Cd₂SiGeAs₄ (space group No. 82), neutral antisite As on the Cd sublattice (As(Cd)) (site 1 of 2), 32-atom cell, μ_i = μ_i(pure element); LDA (remark: doubtful: it includes the strain energy of another functional's geometry); energy of formation 1.68 eV
CuAl2-type AgIn₂ (101) surface, 11.1 Å slab; PW91 (remark: doubtful); D(E) averaged from about 0.2 eV below to about 0.2 eV above E_F 0.391 states/eV per atom
GeSi₅ (space group No. 44); PET-MAD-S 1.6 (machine-learned potential); average volume per atom 20.6 Å³ per atom
Hf₃ZrSeS₇, two-dimensional crystal; PBEsol; harmonic average of the effective mass of holes over crystal directions 0.233 m_e
Ag₂BrI (11-20) surface (space group No. 160), 4.5 Å slab; RPBE+D3 (remark: doubtful: it includes the strain energy of another functional's geometry); surface energy per unit area 0.23 J/m^2
In₃P₂As (11-20) surface (space group No. 156), 6.4 Å slab; r2SCAN; electron affinity (EA) 4.46 eV
2H-Ag (0001) surface, 7.3 Å slab; PBE+SOC (remark: doubtful); D(E) averaged from about 0.2 eV below to about 0.2 eV above E_F 0.302 states/eV per atom
Hg4S2SeTe (space group Cm); LDA (remark: doubtful: it includes the strain energy of another functional's geometry); formation energy per atom -0.24 eV atom⁻¹
Ta₃N₅, film with its surfaces parallel to the (001) planes, roughly 10 angstroms thick; PBEsol; E_vac − E_VBM 4.76 eV
m-HfO₂ (001) surface, 5.2 Å slab; PBEsol; electron affinity (EA) 2.89 eV; vs observed: HfO2 (phase not stated): electron affinity 2.7 eV
Cs₂SnI₆ double perovskite; PET-OMat-S (machine-learned potential); Voigt–Reuss–Hill shear modulus 2.48 GPa; VRH-averaged elastic modulus E 6.51 GPa; elastic modulus C11 7.82 GPa; elastic modulus C12 4.75 GPa; elastic modulus C44 3.43 GPa; Poisson's ratio (Voigt–Reuss–Hill average) 0.312
Ga₂Al₃As₅ (11-20) surface (space group No. 160), 6.1 Å slab; LDA; electron affinity (EA) 4.98 eV
InAl₂Sb₃ (11-20) surface (space group No. 156), 9.0 Å slab; SCAN (remark: doubtful: it includes the strain energy of another functional's geometry); surface energy per unit area 0.56 J/m^2
FeB-type TiSi (space group Pnma), (001) surface, 10.0 Å film; PBEsol (remark: doubtful: it includes the strain energy of another functional's geometry); surface energy per unit area 2.70 J/m^2
W₃MoRu₂ (space group No. 38); PBE; average volume per atom 15.5 Å³ per atom
HfSnSSe₃ (space group No. 156), neutral O at an interstitial site (Oᵢ), 24-atom simulation cell; HSE06; calculated largest energy gap near the Fermi level 0.674 eV; calculated HOMO-LUMO gap 0.674 eV